Calculated properties

## ZnO:Mg (8.33 cat%), layered hexagonal structure with the layers fixed flat, zero pressure, one Zn44Mg4O48 SQS
DFT (LDA) results
remark: not checked against measurements
energy relative to the wurtzite phase: 106.6 meV per formula unit

## zinc blende Al0.83Sc0.17N with La on 4.17% of the cation sites, stress-free, one quasi-random Al38Sc8La2N48 cell
DFT (r2SCAN) results
remark: not checked against measurements
energy relative to the wurtzite phase: 77.2 meV per formula unit